Computed values

Formula; Symmetry; Functional; Average electron effective mass [m_0]
AlCs₂H₅; No. 123; r²SCAN; 0.61